- Ca-Cu-Cd compound CaCu9Cd2 [P4/mbm], structure optimized with r2SCAN: r2SCAN + Boltzmann transport with a constant relaxation time (remark: this method missed its lab check on Hall coefficients for a constant mean free path) normal Hall coefficient at 295 K (low field along a, negative for n-type conduction) -1.11 ×10⁻¹⁰ m³/C, low-field ordinary Hall coeff. (295 K, B ∥ c, n-type negative) -1.89 ×10⁻¹⁰ m³/C, low-field ordinary Hall constant at 295 K, averaged over field directions (positive if hole-like) -1.37 ×10⁻¹⁰ m³/C
- isolated slab with 3 metal-atom layers built from bulk P21/c ZrO2 in the (111) orientation, surface oxygen replaced by fluorine (2 F per O), 4 O exchanged per side per 49 Å²: r2SCAN+rVV10 (remark: not checked against measurements) average bond length of μ3-F in the interior of the film 2.28 Å, average net Bader charge of fluorine atoms bonded to 3 cations within the film -0.80 e
- free-standing (0001) La2O3 slab (hexagonal, P-3m1) comprising 6 cation layers, indexed on a 3.9 × 3.9 × 6.1 Å cell, 2×2 supercell, clean, 1 Sc substituting for La per 53 Å² cell in the outermost cation layer: PBEsol on r2SCAN+rVV10 geometries (remark: not checked against measurements; includes a lasting rearrangement of the host) solution energy (taking up bixbyite Sc2O3 and giving off hexagonal La2O3) 0.842 eV per Sc, Δ(E_vac,near − E_vac,far) on doping (faces near to and far from the dopants) -1.51 eV
- diamond cubic Si [Fd-3m], Ge on Si's site next to interstitial N, net spin 1 μB at charge 0 and 0 μB at charge -1, in a metastable form at charge 0: DD-r2SCAN (remark: such barriers missed their lab check, and real ones can be far lower) nonradiative electron capture barrier in the Marcus approximation, charge state 0 before capture 0.84 eV